Computed values

## Ba$_2$PdSn$_6$(10$\bar{1}$0) slab (space group No. 164), 17.8 Å thick
PBEsol results
specific surface energy: 0.45 J m⁻²

## Zr$_3$Ta$_5$C$_8$ (space group No. 12), neutral vacancy on the tantalum sublattice (site 3 of 3), 48-atom supercell, referenced to the pure elements
HSE06 results
remark: doubtful: it includes the strain energy of another functional's geometry
ΔE$_f$: 7.92 eV

## PtNiO$_2$ (space group No. 166)
HSE06 results
remark: not the ground state
net spin moment: 0.23 μB/atom

## InGaAlP$_3$ (space group No. 9)
HSE06 results
unit-cell parameter a: 6.866 Å
b: 11.91 Å
lattice parameter c: 6.864 Å
density ρ: 3.822 g/cc
avg. NN distance r$_{NN}$: 2.393 Å
angle β between the conventional lattice vectors a and c: 109.4 degrees

## Mg5ZnO6 (space group R32), N substituting for O (site 1 of 3), 1 in 24
r2SCAN+rVV10 results
substitution energy E$_{sub}$: 5.96 eV

## Rb$_3$IrO$_4$ (space group No. 139)
r²SCAN results
formation energy: -1.37 eV/atom

## ordered Hf$_{0.5}$Zr$_{0.25}$Ti$_{0.25}$Si$_2$ (space group No. 21), neutral zirconium-on-hafnium antisite defect, 24-atom simulation cell
r²SCAN results
average displacement of first-nearest-neighbor atoms away from the defect site: 0.010 Å
maximum atomic displacement in the host lattice: 0.012 Å

## ordered TiCl$_{1.5}$Br$_{1.5}$ (space group No. 189), neutral chlorine self-interstitial, 24-atom supercell, referenced to the pure elements
r2SCAN+rVV10 results
remark: doubtful: it includes the strain energy of another functional's geometry
ΔE$_f$: 0.30 eV

## Li$_5$HF$_4$ (space group No. 166), palladium atom occupying a lithium lattice site (site 2 of 3), 1 in every 20 substituted
N12 results
remark: doubtful: it includes the strain energy of another functional's geometry
substitution energy E$_{sub}$: 2.66 eV

## Mg$_2$SnZnO$_4$ (space group No. 6), lithium atom occupying a magnesium lattice site (site 2 of 2), doped with 6.25% lithium
r2SCAN+rVV10 results
calculated largest eigenvalue gap in the neighborhood of the Fermi level: 1.540 eV
calculated HOMO-LUMO gap: 0.000 eV

## ordered K$_{0.8}$Na$_{0.2}$At(11$\bar{2}$0) slab (space group No. 166), 5.0 Å thick
r²SCAN results
electron affinity χ: 1.85 eV

## ZrSc3N4 (space group Pm-3m), neutral Sc vacancy, 32-atom cell, from the pure elements
PBEsol results
ΔE$_f$: 6.34 eV

## SrAg6Zn6 (space group C2/m)
PBEsol results
electronic DOS in a window of about ±0.4 eV centered on the Fermi energy: 0.324 states/eV per atom

## Mo$_2$PtC(10$\bar{1}$0) slab (space group No. 164), 7.5 Å thick
r²SCAN results
specific surface energy: 2.13 J m⁻²

## epsilon-InSe (space group P-6m2), Ni substituting for In (site 2 of 2), 1 in 16
HSE06+D3(BJ) results
calculated HOMO-LUMO gap: 0.000 eV
total magnetization of the cell: 1 Bohr magnetons
largest atomic spin magnetic moment: 1.050 Bohr magnetons

## magnesium germanium phosphide (space group No. 115)
r²SCAN results
unit-cell parameter a: 3.847 Å
lattice parameter c: 5.918 Å